DFT results

| Compound | Space group | Case | Theory | Result |
|---|---|---|---|---|
| GeSiN₂O | Cm | (001) plane strained biaxially by -1.5% | PET-OMat-S (machine-learned potential) | strain energy 5.100 meV/atom; average in-plane stress (tensile positive) -4.176 GPa |
| Al₃PAsSb | P3m1 | under uniaxial strain of -1% in the [11-20] direction | PBE | strain energy 0.784 meV/atom; longitudinal stress in uniaxial tension (+) or compression (−) -0.994 GPa |
| orthorhombic tridymite (silica) | C222₁ | under uniaxial strain of -4.5% in the [010] direction | PBE | strain energy 6.535 meV/atom; longitudinal stress in uniaxial tension (+) or compression (−) -2.829 GPa |
| HfVO₄ | Cmmm | under uniaxial strain of -1% in the [001] direction | PET-OMat-S (machine-learned potential) | strain energy 1.148 meV/atom; longitudinal stress in uniaxial tension (+) or compression (−) -3.202 GPa |
| CdZnSSe | P3m1 | under uniaxial strain of +3.6% in the [0001] direction | Stillinger-Weber (force field) | strain energy 9.709 meV/atom; longitudinal stress in uniaxial tension (+) or compression (−) 3.694 GPa |
| ordered In₀.₅Ga₀.₅Se | - | nanosheet, uniaxial strain of +0.8% in the sheet plane, transverse to the shortest primitive vector | PET-OMat-S (machine-learned potential) | strain energy 0.341 meV/atom; uniaxial stress (tension positive) 0.398 N/m |
| tetragonal Ruddlesden-Popper Sr3Hf2O7 | I4/mmm | +0.8% biaxial strain in the (001) plane | MACE-MPA-0+D3(BJ) (machine-learned potential) | strain energy 1.778 meV/atom; average in-plane stress (tensile positive) 2.379 GPa |
| Cs2PdF6 | Fm-3m | -1% uniaxial strain along [111] | PBEsol | strain energy 0.239 meV/atom; longitudinal stress in uniaxial tension (+) or compression (−) -0.199 GPa |
| scandium tantalate (ScTaO₄) | P2₁ | under uniaxial strain of -0.5% in the [100] direction | PBE | strain energy 0.256 meV/atom; longitudinal stress in uniaxial tension (+) or compression (−) -1.216 GPa |
| Si₂GeO₆ | C222 | under uniaxial strain of +2.4% in the [100] direction | PBEsol | strain energy 2.967 meV/atom; longitudinal stress in uniaxial tension (+) or compression (−) 2.884 GPa |
| Ta₄Nb₄As₃P₅ | Pm | under uniaxial strain of +0.8% in the [100] direction | PET-MAD-S 1.6 (machine-learned potential) | strain energy 0.740 meV/atom; longitudinal stress in uniaxial tension (+) or compression (−) 1.809 GPa |
| ordered Si₀.₅Sn₀.₅ | Fmmm | -3.6% biaxial strain parallel to (010), zero out-of-plane strain | PBEsol | strain energy 34.67 meV/atom; average in-plane stress (tensile positive) -5.856 GPa |
| Cu₃HgC | Pm-3m | (001) plane strained biaxially by +1.2% | MACE-MPA-0 (machine-learned potential) | strain energy 2.192 meV/atom; average in-plane stress (tensile positive) 2.229 GPa |
| ordered W₀.₇₅Mo₀.₂₅O₃ | Pmm2 | uniaxial ε_[001] = +3%, ε_⊥ = 0 | PBEsol | strain energy 5.589 meV/atom; longitudinal stress in uniaxial tension (+) or compression (−) 4.154 GPa |
| ordered Cd₀.₅Mg₀.₅Cl₂ | - | nanosheet, under an in-plane biaxial strain of +3.2% | RPBE | strain energy 10.16 meV/atom; mean normal membrane stress (tension positive) 1.103 N/m |
| ordered Ge₀.₇₅Si₀.₂₅ | P3m1 | uniaxial ε_[1-100] = +2.4%, ε_⊥ = 0 | PBE | strain energy 5.483 meV/atom; longitudinal stress in uniaxial tension (+) or compression (−) 3.191 GPa |